Calculated properties

Within rev-vdW-DF2//r²SCAN+rVV10, the reaction SiH2Cl* → SiH2* + Cl* (decomposition of an adsorbed fragment; the group's Cl moves to a surface Ge atom that is three or more bonds from its site, and its Si atom bonds to a surface Ge atom that is two bonds from its site) at the two atoms of one dimer (Ge-SiH2Cl and Ge-Cl) on otherwise clean 1 ML Ge/Si(001)-(2×1) (surface cell area 2.36 nm²) (remark: r2SCAN+rVV10 missed its lab check on barriers; the reference surface relaxed to a lower form) is found to have a reaction barrier of 0.70 eV and a reverse barrier of 0.25 eV.

An N atom (in C2H6N; bonded to 2 C, and to Si of the surface) of the adsorbed product of the step SiMe3(NMe2) → SiMe3* + NMe2* on α-quartz SiO2(0001) with Si–O–Si bridges closing the surface and no hydroxyls (adsorbed at an areal density of 0.70/nm²) was studied in r²SCAN on r²SCAN+rVV10 geometries (remark: the product may have lower forms), where its net Bader charge of the nitrogen atom in the ground state equals -1.55 e, its Bader charge of N with the core hole (hole charge included) equals -1.33 e and its gain in QTAIM electron population of the adsorbate due to the core hole (exaggerates the charge transfer) equals 0.20.

An Y–vacancy defect pair (Y_Al–V_N) in w-AlN (charge 0, spin 1/2, about Cs symmetry, nucleus: Al with 3 N at 1.86 to 1.93 Å, 2.98 Å from the atom with the most spin, mean of 2 alike) was studied in hybrid DFT (HSE06), where its spin density integrated over the atom's Voronoi cell equals 0.083 electrons, its s-orbital spin population in the atom's PAW sphere equals 0.003 electrons, its l = 1 component of the spin population in the atom's PAW sphere equals 0.010 electrons and its atomic d spin population ρd (PAW sphere) equals 0.007 electrons.

Within r²SCAN+rVV10, an SnS-type monolayer of SnSiSeTe (Si and Te above, Sn and Se below) (relaxed from a polar start) (remark: not checked against measurements; the polarization's branch is taken from another method; another form is lower than the polar one) is found to have a 2D in-plane polarisation of 391 pC/m and a Z_eff per metal atom over its polar displacement of 5.8 e.

the aqueous oxidation of the Si-Sb bond of SiH2(OH)-SbH2 (a cluster model of antimony-doped silicon) by H2SO5 (1 mol dm⁻³ preassociated etchant, 3 further water molecules treated explicitly, oxidation in one elementary step) was studied in ωB97M-V/C-PCM//B3LYP-D4 (remark: this method missed its lab check; a lower path may exist), where its overall free-energy barrier ΔG‡ (25 °C, largest climb from the reactants or any earlier minimum) equals 63.4 kJ mol⁻¹ and its log10 of the Eyring rate constant per bond (s⁻¹) at 25 °C and 1 M preassociated etchant equals 1.7.

Brittle cleavage along a (0001) sheet of Rh solutes occupying Ru lattice sites in Ru (P63/mmc, hexagonal) (Rh coverage 3.95 atoms nm⁻² or 1 per 4 primitive 1×1 cells of the plane, no net cell charge, cut through a 2.13 Å interlayer gap, Rh embedded in the bulk before separation) was studied in DFT (r2SCAN), where its q_Bader(Rh) equals -0.22 e and its d_min(Rh-Ru) equals 2.649 angstrom.

Within HSE06 on r²SCAN geometries, an In atom (bonded to 6 O at 2.11 to 2.35 Å) in amorphous In-Ga-O with In:Ga = 1:5 (pristine, quenched model 8) (remark: such values missed their lab check, which had only other elements; a learned potential made the glass) is found to have a ¹¹⁵In nuclear quadrupole coupling constant (C_Q) of 182 MHz.

Within CCSD(T)//ωB97X-D3(BJ), gaseous CoH(chd) (name: (1,3-cyclohexadiene)hydridocobalt) (remark: not checked against measurements; spin-contaminated) is found to have an ionisation energy (vertical) of 7.57 eV, an AIE (cation rearranges) of 6.75 eV and a vertical electron affinity (VEA) of 0.44 eV.

K on Ir's site in IrAl (Pm-3m) was studied in DFT (r2SCAN) (remark: not checked against measurements; the ideal crystal is unstable in this method), where its K impurity formation energy, referenced to bulk K and bulk Ir equals 6.67 eV.

Within r²SCAN ΔSCF, a Ga atom (neighbours O at 1.84, 1.86, 1.96 and 2.03 Å; H at 1.75 Å; nearest metal In at 2.97 Å; 1.75 Å from the defect) at an O vacancy holding one H (charge +1; as H on metal; the missing O was bonded to 2 In and 2 Ga; nearest metals Ga at 2.0 Å, In at 2.0 Å, In at 2.2 Å, Ga at 2.5 Å and Ga at 3.7 Å) in amorphous In-Ga-O with In:Ga = 2:1 (remark: not checked against measurements; a learned potential made the glass; without the cell's charged background, about 0.2 eV higher per unit of positive charge) is found to have a core-electron binding energy shift ΔCEBE of Ga 2p from the Ga mean in the defect-free film of -0.04 eV.

the aqueous cleavage of the Si-F bond of Si(SiH3)3-F (a cluster model of silicon after a halogen's etch) by water (6 further explicit waters, in pure water, associative path) was studied in ωB97M-V/SMD//B3LYP-D4 (remark: this method missed its lab check; no saddle was found, so a constrained structure stands in for it), where its Gibbs free energy change ΔG on going from the separated reactants to the second TS (Si–F scission) at 25 °C equals 57.2 kJ mol⁻¹.

The mean spectrum of 8 random O atoms in amorphous oxide with a metal composition of In:Ga:Zn = 2:3:1 (defect-free, melt-quenched sample 5, broadened by 1 eV, energy scale aligned to the experimental peak of ZnO) was studied in r²SCAN with half a core hole (remark: not checked against measurements; a learned potential made the glass), where its O K-edge XANES peak height (absolute cross section, peak 1 of 2) equals 0.97 Mb and its O K-edge XAS peak cross-section (peak 2 of 2) equals 0.93 Mb.

Ag(100) + 9.0 O/nm² (adsorbed on the bare surface) (surface unit cell of 1.33 nm²) was studied in RPBE//r²SCAN+rVV10 (remark: a rebuilt layer, which a real surface needn't reach; r2SCAN+rVV10 missed its lab check on level shifts), where its work function equals 5.12 eV and its ΔWF vs. unmodified surface equals 1.07 eV.

Within TASK on r²SCAN+rVV10 geometries, P3̅m1 HfS2 with Cl at 1.7×10²¹ cm⁻³ on 5.56% of S sites (periodically doped bulk layered solid, neutral dopants, cell held at the pristine r2SCAN+rVV10 size and shape, no spin-orbit interaction) (remark: the same calculation in HSE06 missed its lab check) is found to have an optical (conductivity) effective mass of electrons of 0.786 m_e and an unscreened plasma frequency of 1.70 eV.

Within PBE0-D3(BJ)/SMD//B3LYP-D4, the aqueous oxidation of the Ge-Ge bond of Ge(OGeH3)2(GeH3)-GeH3 (a cluster model of germanium under its native oxide) by H2O2 (1 M etchant, 3 extra explicit solvent waters, competing path to the lowest found, oxidation in multiple steps) (remark: this method missed its lab check; ωB97M-V's barriers for Ge and SiGe are far above those from measured etch rates) is found to have an overall free-energy barrier ΔG‡ (25 °C, largest climb from the reactants or any earlier minimum) of 121.0 kJ mol⁻¹.

A S-on-O substitution (S_O) in Ga1 In1 O4 Zn1 (P2/m, monoclinic) (Ga and Zn ordered in rows, charge 0, Cs symmetry, atom: the defect's S, with 1 Ga and 3 In as neighbours) was studied in RPBE at r²SCAN's lattice (remark: the structure may be metastable in r2SCAN), where its Einstein frequency along the stiffest axis (all other atoms fixed) equals 447 cm⁻¹.

Within hybrid DFT (HSE06), a Zn–H defect pair (Zn_Ga–H_i) in β-Ga2O3 (ground-state structure at each charge state q) (remark: the supercell may bias an open shell's anisotropy; not checked against measurements) is found to have a variation in defect formation energy with Fermi level at the top of the valence band, charge state +1, isotropic volume change of -1.5% of 113 meV, a variation in defect formation energy with Fermi level at the top of the valence band, charge state +1, isotropic volume change of +1.5% of -114 meV, an E_form(ε_biax = -2%) − E_form(ε_biax = 0), (001) plane, q = +1, EF = EV of 192 meV, an E_form(ε_biax = +2%) − E_form(ε_biax = 0), (001) plane, q = +1, EF = EV of -167 meV, a formation energy relative to the unstrained crystal at -1% strain under [100] uniaxial stress, charge +1, Fermi energy at the valence band edge of 58 meV and a formation energy relative to the unstrained crystal at +1% strain under [100] uniaxial stress, charge +1, Fermi energy at the valence band edge of -59 meV.

A C atom (bonded to 3 H and Si; C-Si 1.88 Å) of intact adsorbed SiMe2(NMe2)2 on C-type (bixbyite) In2O3(111) without adsorbates (adsorbed at an areal density of 0.56/nm²) was studied in PBEsol ΔSCF on r²SCAN+rVV10 geometries (remark: not checked against measurements), where its C 1s CLS (ref.: C bonded to 3 H and 1 Si in BDMADMS gas) equals 0.55 eV.

the reaction Ni(CH2CHCH2)(Cp)* → Ni(CH2CHCH2)* + (Cp)* on Al/Ni-terminated NiAl(110) precovered with 12.8 Al per nm² (0.94 nm² surface supercell) was studied in harmonic transition-state theory on rev-vdW-DF2 (remark: this method missed its lab check on clean surfaces' barriers; the surface itself rearranges; the barrier may be far too high, as the path may not begin at the reactant's lowest pose; the saddle has no imaginary mode on a rigid slab; DFT didn't follow the whole path), where its 200 °C forward rate constant, log10(k/s⁻¹) equals 0.3, its 300 °C forward rate constant, log10(k/s⁻¹) equals 2.4, its 400 °C forward rate constant, log10(k/s⁻¹) equals 3.8 and its log10(k_rev/s⁻¹) at 300 °C, per site at unit coverages equals -8.0.

A Zn atom (bonded to 4 O; 3.65 Å from the defect) at an O vacancy holding one H (charge +1; as H on metal; the missing O was bonded to 4 Zn; nearest metals Zn at 1.8 Å, Zn at 2.1 Å, Zn at 2.7 Å, Zn at 2.8 Å and Ga at 3.5 Å) in amorphous oxide with a metal composition of In:Ga:Zn = 1:3:6 was studied in DFT (r2SCAN) (remark: such values missed their lab check; a learned potential made the glass), where its zinc-67 quadrupolar coupling C_Q equals 25.3 MHz and its quadrupolar asymmetry equals 0.77.

Within PBEsol (partly with r²SCAN force constants) + T-matrix and Boltzmann transport, a N-on-Sb substitution (N_Sb) in B3 AlSb (q = -1, 1 unpaired spin, defect density 1e20 cm⁻³, without phonon-carrier scattering) (remark: the same calculation in r2SCAN missed its lab check on dopants that give free carriers; the defect's scattering is probably a little low; leaves out scattering by the defect's spin or reorientation) is found to have an average inverse phonon lifetime due to defects at 0.5 THz of 0.23 ns⁻¹, an average inverse phonon lifetime due to defects at 1 THz of 4.7 ns⁻¹, an average inverse phonon lifetime due to defects at 1.5 THz of 26 ns⁻¹, an average inverse phonon lifetime due to defects at 2 THz of 100 ns⁻¹ and an average inverse phonon lifetime due to defects at 3 THz of 150 ns⁻¹.

A Ca–H defect pair (Ca_La–H_i) in rhombohedral LaAlO3 (R-3c, rhombohedral) (charge 0, atom: Al with 6 O at 1.82 to 2.05 Å, 2.0 Å from the defect) was studied in HSE06 ΔSCF on r²SCAN geometries (remark: such values missed their lab check, which had only other elements), where its Al 2p binding energy shift with respect to the pristine bulk equals 0.23 eV.

An O atom (bonded to 2 Si at 1.65 to 1.68 Å with an angle of 129°; 4.0 Å from the defect's centre; 0.1 Å into the Si from the interface) at a Si vacancy (charge -2; 3.4 Å into the Si from the interface) in a stack of SiO2 on (001) silicon (model 3) was studied in r²SCAN ΔSCF on HSE06 geometries (remark: atoms' shifts narrowly missed their lab check; one small model of the interface; includes this model's interface dipole), where its O 1s core-level shift with respect to the mean binding energy in the interior of a-SiO2 without the defect equals -2.39 eV.

Within DFT-PBEsol, structurally amorphous Ni36Al24N40 (melt-quenched, collinear ferromagnetic initialisation) (remark: some light atoms bonded to each other; its elements have begun to separate, so it may depend on the cell's size; not fully relaxed; a learned potential made the glass) is found to have a D(EF) of 0.45 states/(eV atom).